Computed values

formula; symmetry; system; method; result
baria; P4/nmm, tetragonal; -; LDA; lowest zone-center optical phonon frequency (negative if imaginary) 119.1 cm^-1
Cd2HfSnO6; P4/mmm; on the lattice of Sr2HfSnO6; PBE; "avg. NN distance r_NN 2.220 Å; mean distance between the cadmium site and the 12 closest atoms 2.918 Å"